- hexagonal CsKPdGe2 (space group No. 187), (10-10) in-plane biaxial strain of +2%, no out-of-plane cell relaxation: SOGGA (remark: without LO-TO splitting) highest phonon wavenumber at q = 0 (without LO–TO splitting) 363 cm-1
- trigonal GaB2Sb3 (space group No. 156): rMS-RPBEl mean atomic volume 21.7 Å^3/atom
- rhombohedral Cd2Be3STe4 (space group No. 160): optPBE-vdW harmonic mean of the directional hole effective masses 0.383 m_0
- Sc2RuAl (space group P4/mmm), at 1.5 GPa: DFT-PBEsol mean atomic volume 17.2 Å^3/atom
- tetragonal Rb2CaMgSb2 (space group No. 115): DFT-PBEsol Hill shear modulus 11.98 GPa, E_Hill 30.23 GPa, elastic constant C11 43.90 GPa, elastic constant C12 9.26 GPa, elastic constant C13 13.25 GPa
- monoclinic CaPbHfZrO6 (space group No. 8): DFT-HSE06 mean Hf–neighbor distance (6 nearest neighbors) 2.086 Å, mean Zr–neighbor distance (6 nearest neighbors) 2.095 Å
- cubic antiperovskite Ca3NBi, under an applied pressure of 1 GPa: B3LYP calculated Eg 1.57 eV
- rhombohedral Rb4ZnSb2 (space group No. 166): DFT-r2SCAN min. optical phonon freq. at Γ (imag. as negative) 22.58 cm-1
- tetragonal Ti2RuB2 (space group No. 127): DFT-r2SCAN formation energy from the elements -0.96 eV atom⁻¹
- ZnAl2SiP4 (space group I-42m), on the lattice of ZnGa2SiP4: DFT-HSE06 average nearest-neighbor distance ⟨dNN⟩ 2.297 Å, average distance from the Al site to its 4 nearest neighbors 2.360 Å
- trigonal ordered NaLaS0.5Se1.5 (space group No. 156): SevenNet-0+D3(BJ) (machine-learned potential) elastic constant C44 7.40 GPa, Poisson's ratio (Voigt–Reuss–Hill average) 0.328, polycrystalline longitudinal sound velocity 3.458 km/s, S-wave velocity of the polycrystalline material 1.750 km/s, θD from elastic constants 193.8 K
- monoclinic C2F6S (space group No. 11), under an applied pressure of 3 GPa: PET-MAD-S 1.6+D3(BJ) (machine-learned potential) min. optical phonon freq. at Γ (imag. as negative) -43.14 cm-1